In-As bond oxidation in an aqueous medium with H2O2 as the oxidizing agent (InAs represented by an In(OH)2(H2O)-AsH2 cluster) (multistep oxidation pathway, [etchant] = 1 M, without additional explicit water) was studied in r2SCAN-D4/SMD//B3LYP-D4 (remark: this method missed its lab check; in ωB97M-V/SMD it lies below a neighboring minimum, so is no barrier from that side; includes the metal's uptake of water; the metal may hold too few waters), where its ΔG(separated reactants → TS2) at 25 °C with 2 H transfers in TS2 equals -247.7 kJ mol⁻¹.

oxalic acid cleavage of the Ge-O bond in Ge(OH)3-OGe(OH)3, a cluster model of GeO2, in aqueous solution (3 added explicit waters, c(etchant) = 1 mol/L, along the associative path) was studied in ωB97M-V/C-PCM//B3LYP-D4 (remark: this method missed its lab check; in ωB97M-V/SMD it lies below a neighboring minimum, so is no barrier from that side), where its ΔG‡(TS2, H transfer) measured from the separated reactants at 25 °C equals 35.8 kJ mol⁻¹.